Boltzmann equation in r2SCAN, with Cd's mass set to 200.6 predicts that CdGaSbTe (space group R3m, rhombohedral) (temperature: 300, grain: 20, mass of: Cd, mass: 200.6) has a mean lattice thermal conductivity in grains of 20 nm at 300 K by the Boltzmann equation in r2SCAN, with one element's mass changed of 1.74 W/(m K).
Boltzmann equation in r2SCAN, with Mg's mass set to 89 predicts that CuMgInTe3 (space group Cc) (temperature: 300, grain: 20, mass of: Mg, mass: 89.0) has a mean lattice thermal conductivity in grains of 20 nm at 300 K by the Boltzmann equation in r2SCAN, with one element's mass changed of 1.40 W/(m K).